Simulation summary

A15 trivanadium silicide (space group #223) by LDA => density of states within about 0.2 eV of the Fermi level 1.548 states/eV per atom
IrAgCu2Ga4 (space group P3m1) by LDA (remark: doubtful: it includes the strain energy of another functional's geometry) => energy of formation -0.1 eV/atom